transition-state theory on r2SCAN+rVV10 gives the reaction O-H* + AlMe3 → O-AlMe2* + CH4 (first ligand exchange) on α-quartz SiO2(10-10) with 7.6 vicinal silanols per nm² (1.31 nm² cell) (remark: this method missed its lab check on barriers) a log10 of the rate constant in s⁻¹ from the adsorbed state at 100 °C of 8.0, a log10 of the rate constant in s⁻¹ from the adsorbed state at 200 °C of 8.9, a log10 of the rate constant in s⁻¹ from the adsorbed state at 300 °C of 9.5 and a log10 of the rate constant in s⁻¹ from the adsorbed state at 400 °C of 10.0. transition-state theory on RPBE//r2SCAN+rVV10 predicts that the reaction PH2* → PH* + H* (decomposition of an adsorbed fragment; the group's H moves to a surface Ge atom that is two bonds from its site, and its P atom bonds to a surface Ge atom that is two bonds from its site) at the two atoms of one dimer (Ge-PH2 and Ge-H) on otherwise clean Ge(001)-2×1, strained by −3.0% in its plane (2.41 nm² cell) (remark: r2SCAN+rVV10 missed its lab check on barriers; may be too high, as neighbouring dimers tilt alike at a saddle) has a log₁₀ of the first-order rate constant for barrier crossing at 300 °C, in s⁻¹ of 3.4, a log₁₀ of the first-order rate constant for barrier crossing at 400 °C, in s⁻¹ of 4.9 and a log₁₀ of the first-order rate constant for barrier crossing at 500 °C, in s⁻¹ of 5.9. transition-state theory on r2SCAN+rVV10 predicts that the reaction N-H* + GeF4 → N-GeF3* + HF (first ligand exchange) on β-Si3N4(0001) with 6.0 NH2 and 6.0 NH per nm² (1.50 nm² cell) (remark: this method missed its lab check on barriers; the products lie above the transition state) has a log10 of the rate constant (s⁻¹) for reaction from the adsorbed state at 100 °C of 1.1, a log10 of the rate constant (s⁻¹) for reaction from the adsorbed state at 200 °C of 3.6, a log10 of the rate constant (s⁻¹) for reaction from the adsorbed state at 300 °C of 5.3 and a log10 of the rate constant (s⁻¹) for reaction from the adsorbed state at 400 °C of 6.5.